Calculated properties

BaO12Sr3Zr4 in Pm; DFT (r2SCAN); single-crystal elastic constant C46 0.2 GPa
O12Sc4Ti3 in P-1; DFT (r2SCAN); closest Ti–O contact distance 1.85 Å; closest Sc–O contact distance 2.02 Å
cadmium sulphide (CdS) in R3m, absolute temperature 300 K; r2SCAN+rVV10; frequency below which phonons contribute 50% of κL in 100 nm grains 50 cm^-1; frequency below which phonons contribute 90% of κL in 100 nm grains 113 cm^-1
rock-salt neodymium monotelluride; r2SCAN+rVV10; max. phonon frequency 153 cm^-1; average phonon frequency ⟨ω⟩ 99 cm^-1; Debye temperature ΘD based on the mean phonon frequency ⟨ω⟩ 190 K; width of the largest phonon bandgap 31 cm^-1; vibrational zero-point energy 18.4 meV/atom; constant-volume specific heat (Cv, 298 K) 0.179 J g⁻¹ K⁻¹
Fe6GaGe in P4/mmm; DFT (r2SCAN); % change in a per 1% change in cell volume 0.34; axial strain εc (%) at a volume strain of 1% 0.31
CuKSe in P63/mmc, absolute temperature 300 K; DFT (r2SCAN); median group velocity of heat-carrying phonons along the direction of highest thermal conductivity 2.1 km s⁻¹; median τph (heat carriers, highest-κ direction) 8.1 ps
GeInS3 in C2/m, absolute temperature 300 K; r2SCAN+rVV10; median group velocity of heat-carrying phonons along the direction of highest thermal conductivity 2.1 km s⁻¹; median τph (heat carriers, highest-κ direction) 4.0 ps
BaRh2Ge4S6 in Pbca, at 600 K; DFT (r2SCAN); κph ∥ a 2.2 W/(m·K); κL along b 1.3 W/(m·K); lattice thermal conductivity along [001] 1.9 W/(m·K)
AuSeO3 in P-1, at 300 K; r2SCAN+rVV10; median group velocity of heat-carrying phonons along the direction of highest thermal conductivity 1.4 km s⁻¹; median τph (heat carriers, highest-κ direction) 7.7 ps
calcium pyrovanadate (Ca2V2O7) in P-1, conduction electrons; r2SCAN with spin–orbit coupling (remark: The electrons are so heavy that they may hop rather than move in bands, which the calculation assumes); Seebeck coefficient S at T = 600 K and doping concentration 1e+18 cm⁻³ -848 μV K⁻¹; Seebeck coefficient S at T = 600 K and doping concentration 1e+19 cm⁻³ -650 μV K⁻¹; Seebeck coefficient S at T = 600 K and doping concentration 1e+20 cm⁻³ -452 μV K⁻¹; Seebeck coefficient S at T = 600 K and doping concentration 1e+21 cm⁻³ -255 μV K⁻¹
platinum disulfide (PtS2) in P63mc; r2SCAN+rVV10 and r2SCAN; wavenumber of the most intense Raman band 346 cm^-1; area % of the strongest Raman peak 40; scattering efficiency per unit path length and solid angle of the strongest Raman peak 17000 ×10⁻⁹ per cm per sr; Raman efficiency (total) 42000 ×10⁻⁹ per cm per sr; average electronic contribution to the dielectric constant 12.46
MnO8PbS2 in P43212; r2SCAN+U; √⟨u_c²⟩ of O at 298 K 0.134 Å; square root of the mean-square displacement (MSD) of O along an axis normal to c at 298 K 0.131 Å
AgCrHfS4 in Imma, absolute temperature 600 K; DFT (r2SCAN); median free path ℓ of the phonons that carry heat 22 nm; median phonon group velocity (heat-carrying modes) 2.2 km s⁻¹; median τph (heat carriers) 10 ps
Sc2S3 in Fddd; DFT (r2SCAN); wavenumber ν̃ of the most intense IR line 243 cm^-1; maximum IR mode intensity 855 km/mol; total IR intensity 4181 km/mol; highest polar LO phonon frequency 400 cm^-1
FePO4·H2O in C2/c, absolute temperature 300 K; r2SCAN+U; frequency below which phonons contribute 50% of κL in 100 nm grains 92 cm^-1; frequency below which phonons contribute 90% of κL in 100 nm grains 261 cm^-1
AlGaMgSeTe3 in P1; DFT (r2SCAN); hole Fröhlich mass 0.93 m_e; electron Fröhlich mass 0.39 m_e